Calculated properties

With r2SCAN meta-GGA, we obtain for chalcopyrite BeGeP2 a magnetic moment per atom of 0.00 Bohr magnetons per atom.